Computed values

## As1 Cr1 Pd1 (P-62m), P dopant on an As site (next to 6 Cr and 3 Pd), 16.7% P substitution
HSE12s results
density of electronic states g(E) within roughly 0.4 eV on either side of the Fermi level: 0.274 states/eV per atom
spin polarization P close to the Fermi level: 18.34 %
total magnetic moment per cell: 20.55 Bohr magnetons
largest atomic spin magnetic moment: 3.687 Bohr magnetons

## K5AuCl4 (C2/m), (110) surface, 12.6 Å film
DFT-r2SCAN results
surface energy per unit area: 0.35 J/m2

## Ge2 Pt1 Zr2 (P4/mbm), neutral Zr vacancy, 30-atom cell, μ_i = μ_i(pure element)
PET-OMAD-S (machine-learned potential) results
energy of formation: 2.08 eV

## Bi2 Cs1 Mg2 Na1 (P4mm)
evGW@r2SCAN results
calculated band gap: 0.86 eV

## Sr3GeO (Pnma), (100) surface, 10.6 Å film
r2SCAN+D3(BJ)-ATM results
calculated band gap: 0.17 eV

## In2 N7 Sc2 Y3 (Imm2), Pb dopant on an In site (site 2 of 2), on 1 of 4 sublattice sites
PET-MAD-S 1.6+D3(BJ) (machine-learned potential) results
substitution energy E_sub: 2.06 eV

## orthorhombic Ni₂Si, Pt dopant on a Ni site (site 1 of 2), on 1 of 16 sublattice sites
MACE-MPA-0 (machine-learned potential) results
substitution energy E_sub: 0.13 eV

## In2 S3 Se2 (C2/m)
r2SCAN+D4 results
remark: doubtful: it includes the strain energy of another functional's geometry
enthalpy of formation: -0.41 eV atom⁻¹